DFT results

Compound  System  Functional  Remark  Result
Si(111), with one H on each top Si atom  etch step (*Si)SiH2F → *SiF + SiH2(g) (SiH2 leaving), 1.15 nm² cell  r²SCAN+rVV10  a structure isn't fully relaxed  new Si–F bond length in the product 1.62 Å
amorphous Si3N4 with 4.3 NH2 and 4.3 NH per nm²  etch step (*N)3Si(NH2) + HF(g) + NH3(g) → (*N)2SiF(NH2) + *NH + NH3(g) (HF breaking the Si-N back bond, with NH3 as the proton's relay), at the Si that starts bonded to N at 1.72, N at 1.75, N at 1.77 and N at 1.77 Å, whose 1.77 Å bond breaks, 1.16 nm² cell  r²SCAN+rVV10  its edge-sharing tetrahedra may be unusually reactive; one patch of a glass that a learned potential made; one site of one small amorphous model; the surface is metastable, as it has a lower form  new Si-F bond length in the product 1.60 Å; new N-H bond length in the product 1.02 Å